DFT results

We ran r²SCAN+rVV10 on the etch step (*N)SiF3 + H2S(g) → *NH + SiF3(SH)(g) (H2S breaking the last Si-N back bond; once the site has reacted with 2 HF; the site also has a dative bond) on β-Si3N4(0001) with 6.0 NH2 and 6.0 NH per nm² (1.50 nm² cell) (remark: the reference surface relaxed to a lower form) and found that its zero-point vibrational energy (ZPVE) correction to the pre-reaction adsorption energy is 0.06 eV.
When the reaction O-InMe2* + H2O2 → O-InMe(OMe)* + H2O (oxidant's insertion; following O-H* + InMe3 → O-InMe2* + CH4; the grafted In is bonded to one O and one OH of the surface) on hydroxylated bixbyite In2O3(111), with 3.4 bridging OH per nm² (1.78 nm² cell) is calculated with r²SCAN+rVV10, the zero-point vibrational energy (ZPVE) correction to the adsorption energy of the reactant before it reacts is 0.07 eV.